Relaxed structures from a DFT study of CH3C(C)NC adsorbed on Al/Co-terminated CoAl(110) precovered with 3.3 AlCl per nm²

They can include metastable forms and reference structures, such as a clean host or a free molecule. Learned potentials proposed many of the starting structures, and made any amorphous part.

A slab (Al35C4Cl3Co32H3N), relaxed in rev-vdW-DF2 with the first 32 atoms held:
78
Lattice="9.8332 0 0 -3.2777 9.2708 0 0 0 22.5" pbc="T T F"
Al 0 0 6
Co 2.458 0 6
Al 4.917 0 6
Co 7.375 0 6
Co -0.819 2.318 6
Al 1.639 2.318 6
Co 4.097 2.318 6
Al 6.555 2.318 6
Al -1.639 4.635 6
Co 0.819 4.635 6
Al 3.278 4.635 6
Co 5.736 4.635 6
Co -2.458 6.953 6
Al 0 6.953 6
Co 2.458 6.953 6
Al 4.917 6.953 6
Co 0.819 1.159 8.007
Al 3.278 1.159 8.007
Co 5.736 1.159 8.007
Al 8.194 1.159 8.007
Al 0 3.477 8.007
Co 2.458 3.477 8.007
Al 4.917 3.477 8.007
Co 7.375 3.477 8.007
Co -0.819 5.794 8.007
Al 1.639 5.794 8.007
Co 4.097 5.794 8.007
Al 6.555 5.794 8.007
Al -1.639 8.112 8.007
Co 0.819 8.112 8.007
Al 3.278 8.112 8.007
Co 5.736 8.112 8.007
Al 0.02 0.03 9.939
Al 4.891 6.933 9.938
Al 4.917 0.004 10.008
Al 1.651 2.31 10.033
Co 4.106 2.312 10.018
Al 6.553 2.331 10.019
Co 9.006 2.335 10.033
Co 0.799 4.636 10.035
Al 3.271 4.627 10.023
Co 5.749 4.635 10.038
Co -2.45 6.942 10.01
Al 0.002 6.935 10.017
Co 2.461 6.959 10.019
Co -0.815 9.269 10.015
Co 4.093 9.266 9.999
Al -1.634 4.635 10.06
Co 5.73 8.103 11.818
Co 0.727 1.013 12.047
Al 8.165 1.146 12.019
Co 5.737 1.187 11.969
Co 2.458 3.442 11.958
Co 4.178 5.938 12.012
Al -1.631 8.094 12.041
Co 0.813 8.089 11.952
Al 0.058 3.402 12.105
Al 4.853 3.542 12.086
Al 1.73 5.758 12.064
Al 6.551 5.828 12.084
Al 3.268 1.133 12.183
Co 7.36 3.476 12.165
Co -0.8 5.797 12.176
Al 3.218 8.173 12.239
C 4.888 7.134 13.281
C 6.452 9.221 13.311
Al 6.399 2.103 13.938
Al 0.213 7.155 13.93
Al 8.189 4.637 14.013
C 5.228 7.691 14.526
N 6.065 8.792 14.465
H 4.099 6.339 15.744
C 4.758 7.21 15.858
Cl 6.141 1.71 15.987
Cl 0.629 7.425 15.972
Cl 8.03 4.767 16.108
H 4.21 8.008 16.383
H 5.617 6.93 16.489

A slab (Al35C4Cl3Co32H3N), relaxed in rev-vdW-DF2 with the first 32 atoms held:
78
Lattice="9.8332 0 0 -3.2777 9.2708 0 0 0 22.5" pbc="T T F"
Al 0 0 6
Co 2.458 0 6
Al 4.917 0 6
Co 7.375 0 6
Co -0.819 2.318 6
Al 1.639 2.318 6
Co 4.097 2.318 6
Al 6.555 2.318 6
Al -1.639 4.635 6
Co 0.819 4.635 6
Al 3.278 4.635 6
Co 5.736 4.635 6
Co -2.458 6.953 6
Al 0 6.953 6
Co 2.458 6.953 6
Al 4.917 6.953 6
Co 0.819 1.159 8.007
Al 3.278 1.159 8.007
Co 5.736 1.159 8.007
Al 8.194 1.159 8.007
Al 0 3.477 8.007
Co 2.458 3.477 8.007
Al 4.917 3.477 8.007
Co 7.375 3.477 8.007
Co -0.819 5.794 8.007
Al 1.639 5.794 8.007
Co 4.097 5.794 8.007
Al 6.555 5.794 8.007
Al -1.639 8.112 8.007
Co 0.819 8.112 8.007
Al 3.278 8.112 8.007
Co 5.736 8.112 8.007
Al 1.651 2.353 9.946
Al 6.55 9.245 9.944
Co 2.457 0.011 10.002
Co -0.811 2.315 10.008
Co 4.098 2.313 10.03
Al 6.562 2.305 10.021
Co 0.824 4.626 10.031
Al 3.261 4.634 10.019
Co 5.729 4.629 10.016
Al 8.188 4.649 10.012
Al 4.924 6.938 10.04
Al -0.015 6.954 10.016
Co 2.461 6.954 10.019
Co 7.36 6.961 10.027
Al 1.655 9.27 10.023
Co 4.1 9.269 10.039
Co 0.845 1.165 11.841
Al 3.286 1.143 12.036
Al 4.913 3.468 12.014
Co 7.367 3.456 11.973
Co 4.04 5.721 11.998
Co -0.861 5.809 11.95
Co 0.836 8.149 11.976
Co 5.876 8.214 12.019
Co 5.762 1.14 12.149
Al 8.24 1.157 12.091
Co 2.349 3.381 12.15
Al -0.095 3.523 12.146
Al 1.563 5.854 12.085
Al 3.371 8.05 12.085
Al 6.525 5.783 12.179
Al -1.562 8.11 12.215
C 0.016 0.139 13.29
C 1.518 2.232 13.355
Al 6.684 2.485 13.926
Al 3.296 4.711 13.92
Al 1.558 9.097 13.931
C 0.353 0.661 14.548
N 1.166 1.781 14.51
H 5.816 8.522 15.734
C 9.779 0.098 15.869
Cl 6.815 2.698 16.014
Cl 3.255 4.649 16.011
Cl 1.446 8.842 16.014
H -2.446 9.023 16.425
H 9.287 0.868 16.483

A slab (Al35C4Cl3Co32H3N), relaxed in rev-vdW-DF2 with the first 32 atoms held:
78
Lattice="9.8332 0 0 -3.2777 9.2708 0 0 0 22.5" pbc="T T F"
Al 0 0 6
Co 2.458 0 6
Al 4.917 0 6
Co 7.375 0 6
Co -0.819 2.318 6
Al 1.639 2.318 6
Co 4.097 2.318 6
Al 6.555 2.318 6
Al -1.639 4.635 6
Co 0.819 4.635 6
Al 3.278 4.635 6
Co 5.736 4.635 6
Co -2.458 6.953 6
Al 0 6.953 6
Co 2.458 6.953 6
Al 4.917 6.953 6
Co 0.819 1.159 8.007
Al 3.278 1.159 8.007
Co 5.736 1.159 8.007
Al 8.194 1.159 8.007
Al 0 3.477 8.007
Co 2.458 3.477 8.007
Al 4.917 3.477 8.007
Co 7.375 3.477 8.007
Co -0.819 5.794 8.007
Al 1.639 5.794 8.007
Co 4.097 5.794 8.007
Al 6.555 5.794 8.007
Al -1.639 8.112 8.007
Co 0.819 8.112 8.007
Al 3.278 8.112 8.007
Co 5.736 8.112 8.007
Co 2.45 -0.001 10.013
Co 7.39 0.002 10.011
Co -0.814 2.306 10.012
Al 1.647 2.329 10.018
Co 4.1 2.337 10.03
Al 6.568 2.315 10.028
Al 3.259 4.609 9.966
Co 5.726 4.626 9.999
Al 8.194 4.633 10.01
Co 0.836 4.654 10.029
Co 2.453 6.928 10.008
Co -2.458 6.963 10.019
Al -0.006 6.963 10.03
Al 4.927 6.962 9.954
Al 1.641 9.269 10.006
Al 6.554 9.262 10.046
Co 4.111 5.709 11.88
Co 5.752 1.127 11.99
Co 0.846 1.185 11.979
Al 3.296 1.161 12.002
Al 0.016 3.479 11.995
Co 7.408 3.485 12
Co -0.847 5.782 11.99
Al 6.557 5.76 12.03
Co 5.64 7.956 12.046
Co 0.838 8.141 11.991
Al 3.259 8.104 11.991
Al 8.211 1.144 12.2
Al 5.015 3.417 12.199
Co 2.556 3.579 12.172
Al 1.554 5.871 12.249
Al -1.643 8.116 12.197
C 4.742 6.99 13.319
C 3.124 4.95 13.364
Al 1.58 2.164 13.903
Al -1.61 4.639 13.882
Al 1.674 9.249 13.882
N 4.253 6.68 14.466
C 3.37 5.619 14.572
H 1.802 4.843 15.828
C 2.776 5.339 15.913
Cl 1.597 1.967 15.992
Cl -1.516 4.608 15.983
Cl 1.693 9.258 15.984
H 3.435 4.679 16.502
H 2.658 6.279 16.469

A slab (Al35C4Cl3Co32H3N), relaxed in rev-vdW-DF2 with the first 32 atoms held:
78
Lattice="9.8332 0 0 -3.2777 9.2708 0 0 0 22.5" pbc="T T F"
Al 0 0 6
Co 2.458 0 6
Al 4.917 0 6
Co 7.375 0 6
Co -0.819 2.318 6
Al 1.639 2.318 6
Co 4.097 2.318 6
Al 6.555 2.318 6
Al -1.639 4.635 6
Co 0.819 4.635 6
Al 3.278 4.635 6
Co 5.736 4.635 6
Co -2.458 6.953 6
Al 0 6.953 6
Co 2.458 6.953 6
Al 4.917 6.953 6
Co 0.819 1.159 8.007
Al 3.278 1.159 8.007
Co 5.736 1.159 8.007
Al 8.194 1.159 8.007
Al 0 3.477 8.007
Co 2.458 3.477 8.007
Al 4.917 3.477 8.007
Co 7.375 3.477 8.007
Co -0.819 5.794 8.007
Al 1.639 5.794 8.007
Co 4.097 5.794 8.007
Al 6.555 5.794 8.007
Al -1.639 8.112 8.007
Co 0.819 8.112 8.007
Al 3.278 8.112 8.007
Co 5.736 8.112 8.007
Co 7.374 0.008 9.998
Co -0.816 2.31 10.028
Al 1.641 2.315 9.984
Co 4.107 2.345 9.985
Al 6.574 2.337 10.005
Co 0.829 4.632 10.021
Al 3.261 4.646 10.036
Co 5.734 4.629 10.016
Al 8.196 4.619 10.009
Co 7.375 6.939 9.988
Al 0 6.954 10.03
Co 2.424 6.965 10.048
Al 4.898 6.959 10.004
Co -0.826 9.263 10.021
Al 1.64 9.269 10.009
Al 6.557 9.261 10.013
Co 5.799 1.236 11.932
Co 0.876 1.178 12.033
Al 3.413 1.176 11.953
Al 0.007 3.461 12.047
Co -0.821 5.742 11.959
Co 4.088 5.849 11.993
Al 6.55 5.788 12.002
Co 5.706 8.075 11.968
Al 8.256 1.096 12.071
Co 2.403 3.35 12.056
Al 4.862 3.549 12.082
Co 7.393 3.462 12.138
Al -1.705 8.042 12.072
Co 0.772 8.138 12.127
Al 3.228 8.176 12.069
Al 1.643 5.77 12.179
C 1.886 2.147 13.305
C 0.118 8.817 13.617
Al 6.458 2.176 13.91
Al -1.526 4.796 13.913
Al 4.915 6.974 13.874
C 1.729 1.184 14.311
N 2.725 0.183 14.438
H 0.052 2.097 15.304
C 0.769 1.281 15.456
H 0.22 0.336 15.593
Cl 6.324 1.874 15.987
Cl -1.278 4.942 15.997
Cl 5.009 7.008 15.978
H 1.332 1.478 16.383

A slab (Al35C4Cl3Co32H3N), relaxed in rev-vdW-DF2 with the first 32 atoms held:
78
Lattice="9.8332 0 0 -3.2777 9.2708 0 0 0 22.5" pbc="T T F"
Al 0 0 6
Co 2.458 0 6
Al 4.917 0 6
Co 7.375 0 6
Co -0.819 2.318 6
Al 1.639 2.318 6
Co 4.097 2.318 6
Al 6.555 2.318 6
Al -1.639 4.635 6
Co 0.819 4.635 6
Al 3.278 4.635 6
Co 5.736 4.635 6
Co -2.458 6.953 6
Al 0 6.953 6
Co 2.458 6.953 6
Al 4.917 6.953 6
Co 0.819 1.159 8.007
Al 3.278 1.159 8.007
Co 5.736 1.159 8.007
Al 8.194 1.159 8.007
Al 0 3.477 8.007
Co 2.458 3.477 8.007
Al 4.917 3.477 8.007
Co 7.375 3.477 8.007
Co -0.819 5.794 8.007
Al 1.639 5.794 8.007
Co 4.097 5.794 8.007
Al 6.555 5.794 8.007
Al -1.639 8.112 8.007
Co 0.819 8.112 8.007
Al 3.278 8.112 8.007
Co 5.736 8.112 8.007
Al 1.662 2.35 9.947
Al 6.54 9.25 9.941
Co 2.458 0.017 10.008
Co -0.803 2.323 10.008
Co 4.086 2.309 10.025
Al 6.566 2.312 10.014
Co 0.815 4.622 10.025
Al 3.273 4.629 10.018
Co 5.734 4.64 10.017
Al 8.183 4.641 10.031
Al 4.913 6.948 10.04
Al -0.008 6.961 10.014
Co 2.463 6.953 10.017
Co 7.363 6.952 10.024
Al 1.648 9.262 10.031
Co 4.101 9.259 10.024
Co 0.841 1.189 11.837
Co 5.784 1.166 11.996
Co 7.358 3.448 12
Al 4.916 3.463 12.002
Co -0.828 5.842 11.996
Al 1.627 5.789 12.002
Co 4.067 5.751 12.001
Co 0.798 8.086 12
Co 5.811 8.218 12.014
Al 8.233 1.165 12.084
Al -1.646 8.151 12.084
Al 3.37 1.092 12.169
Co 2.367 3.348 12.15
Al -0.094 3.541 12.169
Al 6.548 5.795 12.195
Al 3.281 8.105 12.195
C 0.059 0.085 13.274
C 1.549 2.194 13.361
Al 6.558 2.314 13.893
Al 3.328 4.705 13.907
Al -0.005 6.955 13.892
C 0.414 0.589 14.537
N 1.212 1.718 14.511
H 5.934 8.396 15.708
C 0.009 0.012 15.852
Cl 6.583 2.289 15.996
Cl 3.291 4.647 15.999
Cl -0.038 6.969 15.995
H 9.285 0.757 16.441
H -2.38 8.999 16.436

A slab (Al35Cl3Co32), relaxed in rev-vdW-DF2 with the first 32 atoms held:
70
Lattice="9.8332 0 0 -3.2777 9.2708 0 0 0 22.5" pbc="T T F"
Al 0 0 6
Co 2.458 0 6
Al 4.917 0 6
Co 7.375 0 6
Co -0.819 2.318 6
Al 1.639 2.318 6
Co 4.097 2.318 6
Al 6.555 2.318 6
Al -1.639 4.635 6
Co 0.819 4.635 6
Al 3.278 4.635 6
Co 5.736 4.635 6
Co -2.458 6.953 6
Al 0 6.953 6
Co 2.458 6.953 6
Al 4.917 6.953 6
Co 0.819 1.159 8.007
Al 3.278 1.159 8.007
Co 5.736 1.159 8.007
Al 8.194 1.159 8.007
Al 0 3.477 8.007
Co 2.458 3.477 8.007
Al 4.917 3.477 8.007
Co 7.375 3.477 8.007
Co -0.819 5.794 8.007
Al 1.639 5.794 8.007
Co 4.097 5.794 8.007
Al 6.555 5.794 8.007
Al -1.639 8.112 8.007
Co 0.819 8.112 8.007
Al 3.278 8.112 8.007
Co 5.736 8.112 8.007
Co 2.473 0.003 9.998
Al 4.926 0.01 10.029
Co 7.365 0.001 10.013
Al 1.626 2.321 10.015
Co 4.102 2.309 10.008
Al 6.56 2.305 10.027
Co 9.007 2.322 9.996
Al -1.635 4.641 10.014
Co 0.814 4.635 10.005
Al 3.267 4.642 10.011
Co 5.741 4.63 9.996
Al 4.928 6.947 10.015
Co 7.375 6.947 10.005
Al -0.016 6.954 10.02
Co 2.456 6.963 9.997
Al -3.263 9.264 10.01
Co 0.824 1.157 11.933
Co 5.777 8.084 11.939
Co 2.441 3.519 11.982
Al 4.918 3.473 12
Co 7.389 3.46 11.966
Co -0.858 5.786 11.954
Co 4.083 5.768 11.97
Co 0.826 8.161 11.964
Co 5.754 1.142 12.141
Al 8.256 1.114 12.058
Al 3.227 1.221 12.091
Al 1.575 5.86 12.069
Al 3.337 8.052 12.085
Al -0.003 3.469 12.189
Al 6.528 5.755 12.199
Al -1.612 8.12 12.163
Al 6.698 2.467 13.915
Al 3.273 4.667 13.868
Al 1.534 9.111 13.929
Cl 6.881 2.658 15.995
Cl 3.279 4.643 15.965
Cl 1.39 8.878 16.007
